DFT results

orthorhombic Ca₅LaMg₆ (Immm) by r2SCAN → elastic constant (C11) 62.1 GPa, elastic constant (C12) 21.4 GPa, elastic constant (C13) 0.5 GPa, elastic constant (C22) 38.6 GPa, elastic constant (C23) 22.4 GPa, elastic constant (C33) 58.0 GPa